crystal  space group  method  CIELAB lightness L*  redness (a*)  b* (CIELAB color)  chroma (C*ab)
orthorhombic Au5Al intermetallic  Cmmm  r2SCAN  82  3  8  8